Calculated properties

With DFT (r2SCAN), we obtain for Au5Sn6 [C2/m] a mean Bader charge (Au) of -0.82 e and a mean Bader charge (Sn) of 0.69 e. Calculations on trigonal KHgPaCl<sub>6</sub> [P-31c, No. 163] with r2SCAN+rVV10 yield a mean Bader charge (K) of 0.89 e, a mean Bader charge (Hg) of 0.07 e, a mean Bader charge (Pa) of 2.66 e and a mean Bader charge (Cl) of -0.60 e.